Task: estimate the Stillinger-Weber (force field) result for CdZnS2 in P-4m2.
Answer: V/N 22 Å3/atom

Q: What does r2SCAN give for BaPdAs in P-6m2 (remark: doubtful: the average over energy may be far from the value at the Fermi level itself, and can even change the other way)?
A: The electronic DOS in a window of about ±0.2 eV centered on the Fermi energy is 0.575 states/eV per atom.